DFT results

When a surface Ru atom (bonded to 9 Ru, and to Cl of the adsorbate; 1.2 Å below the adsorbate-free surface's top heavy atom) beside intact adsorbed SiCl2 on Ru(0001) surface with a 1/4 ML p(2×2) oxygen adlayer in hcp hollow sites (coverage 0.99 per nm²) is calculated with PBEsol ΔSCF on r2SCAN+rVV10 geometries (remark: its lab check passed, but had no case like this; a bond of the surface opens), the Ru 3d5/2 binding energy (referenced to the Fermi level, calibrated to one measured line) is 279.73 eV and the XPS chemical shift of Ru 3d5/2 from the substrate component is -0.26 eV.